First-principles data

Within r2SCAN+rVV10, Ge(111) with a La$_{2}$GeI$_{2}$(0001) overlayer is found to have an interfacial work of separation of 0.250 J/m², a d$_{min}$ (film–substrate) of 3.46 Å and an interfacial dipole shift of -0.361 eV.

Within r2SCAN+rVV10, BaSnO$_{3}$(100) with a ScPO$_{4}$(110) overlayer is found to have an interfacial work of separation of 0.949 J/m², a d$_{min}$ (film–substrate) of 2.02 Å and an interfacial dipole shift of 1.53 eV.

La$_{10}$Si$_{8}$O$_{3}$(10-10) with an AuSn$_{4}$(001) overlayer was studied in r2SCAN+rVV10, where its interfacial work of separation equals 1.63 J/m², its d$_{min}$ (film–substrate) equals 2.68 Å and its work function difference (AuSn$_{4}$ minus La$_{10}$Si$_{8}$O$_{3}$) equals 1.29 eV.

Cu(111) on Nb2C(0001) (anti-CdI2 structure) was studied in r2SCAN+rVV10, where its interfacial work of separation equals 4.26 J/m², its adhesion work (no more than twice the surface energy of the metal) equals 3.71 J/m², its contact angle θ equals 0 ° and its equilibrium interfacial distance d$_{0}$ equals 2.18 Å.

Fd-3m Si(110) on Fd-3m La2Zr2O7(110) was studied in r2SCAN+rVV10, where its interfacial work of separation equals 1.36 J/m², its d$_{min}$ (film–substrate) equals 1.72 Å and its interfacial dipole shift equals 2.17 eV.

AlB2-type YSi$_{2}$(10-11) with a CoSn$_{2}$(100) overlayer was studied in r2SCAN+rVV10, where its interfacial work of separation equals 1.35 J/m², its d$_{min}$ (film–substrate) equals 2.32 Å and its work function difference (CoSn$_{2}$ minus YSi$_{2}$) equals 0.319 eV.

BaF$_{2}$(110) with a tetragonal HfO$_{2}$(100) overlayer was studied in r2SCAN+rVV10, where its interfacial work of separation equals 1.08 J/m², its d$_{min}$ (film–substrate) equals 2.13 Å and its interfacial dipole shift equals 2.21 eV.

Fm-3m Pt(110) on C2/m ZnV2O6(001) was studied in r2SCAN+rVV10 (remark: this method failed a lab check: work of separation), where its interfacial work of separation equals 1.30 J/m².

SrF$_{2}$(111) with an Au(110) overlayer, fit 3 was studied in r2SCAN+rVV10 (remark: this method failed a lab check: work of separation), where its interfacial work of separation equals 0.458 J/m².

Fm-3m HoAs(100) on Fm-3m Pd(100), fit 3 was studied in r2SCAN+rVV10, where its interfacial work of separation equals 3.12 J/m², its d$_{min}$ (film–substrate) equals 2.70 Å and its work function difference (HoAs minus Pd) equals -1.19 eV.

WC(10-10) with a Pt(111) overlayer was studied in r2SCAN+rVV10, where its interfacial work of separation equals 4.69 J/m², its d$_{min}$ (film–substrate) equals 1.99 Å and its work function difference (Pt minus WC) equals 0.331 eV.

Within r2SCAN+rVV10, CdSnAs$_{2}$(100) with a monoclinic Ga$_{2}$O$_{3}$(100) overlayer is found to have an interfacial work of separation of 0.260 J/m², a d$_{min}$ (film–substrate) of 2.69 Å and an interfacial dipole shift of 0.568 eV.

Within r2SCAN+rVV10, P63/mmc NiAs(10-10) on Fm-3m Cu(100), fit 3 is found to have an interfacial work of separation of 2.28 J/m², a d$_{min}$ (film–substrate) of 2.21 Å and a work function difference (NiAs minus Cu) of 0.447 eV.

GeSb$_{2}$Te$_{4}$(0001) with a PbS(111) overlayer was studied in r2SCAN+rVV10, where its interfacial work of separation equals 0.325 J/m², its d$_{min}$ (film–substrate) equals 3.48 Å and its interfacial dipole shift equals -0.216 eV.

P63/mcm Nb5N6(0001) on Fm-3m Cu(111) was studied in r2SCAN+rVV10, where its interfacial work of separation equals 2.47 J/m², its d$_{min}$ (film–substrate) equals 2.71 Å and its work function difference (Nb$_{5}$N$_{6}$ minus Cu) equals -1.36 eV.

ScAl$_{3}$C$_{3}$(0001) with a Pd$_{3}$Te$_{2}$(010) overlayer was studied in r2SCAN+rVV10 (remark: this method failed a lab check: work of separation), where its interfacial work of separation equals 1.93 J/m².